Computed values

Formula; Space group; Functional; Formation enthalpy [eV/atom]
Mg2PdPt9; P4/mmm, tetragonal; r2SCAN meta-GGA; -0.45